According to WC, Hg2AuCu [P4/mmm, no. 123] has a calculated energy gap of 0.00 eV.
At the HSE06 level, HgHfN2 [R-3m] shows a calculated energy gap of 1.53 eV.